First-principles data

r²SCAN+rVV10 run on ilmenite-type calcium tin oxide, Pt at the Sn position (Pt_Sn), 1 in 8 finished: substitution energy = 3.91 eV
DFT-LDA run on hexagonal indium bismuthide (No. 187), Ge at the In position (Ge_In), 1 in 18 (remark: doubtful) finished: substitution energy = 0.47 eV
HSE run on hexagonal BaTiO3 (P63/mmc), P substituting for O (site 1 of 2), 1 in 18 finished: substitution energy = 7.06 eV
rev-vdW-DF2 run on D019 trititanium aluminide, Nb at the Al position (Nb_Al), 1 in 6 (remark: doubtful: it includes the strain energy of another functional's geometry) finished: substitution energy = 1.86 eV
PET-OMAD-S (machine-learned potential) run on orthorhombic GaRhY (No. 62), Zn at the Ga position (Zn_Ga), 1 in 8 finished: substitution energy = 0.62 eV
GGA-PBEsol run on LaLuO3 (Pnma), Ba substituting for La, 1 in 8 finished: substitution energy = 3.55 eV
BEEF-vdW run on SrCaAuN (P21/m), Pb substituting for Ca, 1 in 8 (remark: doubtful: it includes the strain energy of another functional's geometry) finished: substitution energy = 1.97 eV
MACE-MPA-0 (machine-learned potential) run on BiTe (P-3m1), Sr substituting for Bi (site 3 of 3), 1 in 18 (remark: doubtful: it includes the strain energy of another functional's geometry) finished: substitution energy = -1.01 eV
HSE run on rhombohedral LaGaO3 (R-3c), Mo substituting for Ga, 1 in 8 (remark: doubtful: it includes the strain energy of another functional's geometry) finished: substitution energy = 1.00 eV
HSE run on Ti2TaSn (P42/mmc), Mn substituting for Ti, 1 in 16 (remark: doubtful: it includes the strain energy of another functional's geometry) finished: substitution energy = -1.23 eV
TM run on Mg12AuIn3 (P4/mmm), Cd substituting for In (site 1 of 2), 1 in 6 (remark: doubtful: it includes the strain energy of another functional's geometry) finished: substitution energy = 0.25 eV
PET-OMat-S (machine-learned potential) run on tetragonal Ni3RuSi4Y2 (No. 115), Ag at the Ni position (Ag_Ni) (4-fold site), 1 in 12 finished: substitution energy = 1.38 eV